Crystal	Symmetry	Theory	Result
RbSnBr2Cl	I4/mcm	r²SCAN+rVV10	in-plane (ab) electron effective mass 0.34 m_0; c-axis electron effective mass 0.60 m_0
FeSb4O12	P1, triclinic	r²SCAN+U	electron effective mass m_e* (2° off the b-axis) 12 m_0
ordered Cd0.5Zn0.5Se	P-4m2, tetragonal	r²SCAN+rVV10	in-plane (ab) electron effective mass 0.11 m_0; c-axis electron effective mass 0.12 m_0
TcAgSr2O6	P2_1/c, monoclinic	r2SCAN	m_e* (17° from [001]) 0.88 m_0; electron effective mass m_e* along the b direction 1.9 m_0; m_e* at 17° from the (100) plane normal 4.5 m_0